Within r2SCAN, Se_As-Si_As in zincblende gallium arsenide (in the q = 0 charge state) (remark: such values missed their lab check; one k-point can split like atoms by about 0.3 eV) is found to have an initial-state chemical shift of the As 3d binding energy with respect to the defect-free host, averaged over 2 atoms located 3.5 Å from the center of the defect of 0.00 eV, a mean As 3d BE shift vs. defect-free bulk in the initial-state approximation (2 atoms 5.3 Å from the defect centre, lower-valued of 2 groups at this distance) of -0.11 eV, an initial-state ΔEB(As 3d) w.r.t. perfect crystal (avg. of 2 atoms at r = 5.3 Å from defect center, higher-valued of 2 site types at this r) of 0.11 eV, an initial-state As 3d ΔBE referenced to the defect-free host (1 atom, distance to defect center 6.0 Å, algebraic minimum over 2 nonequivalent sites at that distance) of -0.11 eV and an As 3d BE shift vs. defect-free bulk in the initial-state approximation (single atom 6.0 Å from the defect centre, higher-valued of 2 environments at this distance) of 0.12 eV.